r²SCAN run on pristine Mo(110) after an uptake of 4.8 F atoms nm⁻², recoil ejection of MoF from the surface, kick along the outward normal to the group MoF as a whole with ligands that it shared with its neighbours, which has 10 Mo-Mo, 1 Mo-F and 2 F-Mo bonds to the surface and whose Mo lies 1.37 Å below the highest atom, 0.84 nm² cell at 0 K finished: mean length of its Mo-Mo bonds to the surface (before the kick) = 2.91 Å, length of its Mo-F bond to the surface (before the kick) = 2.33 Å, mean length of its F-Mo bonds to the surface (before the kick) = 2.22 Å, Mo-F bond length within the group (before the kick) = 2.30 Å, total Bader charge of the group (before the kick) = -0.38 e, Bader charge of the kicked Mo (before the kick) = 0.34 e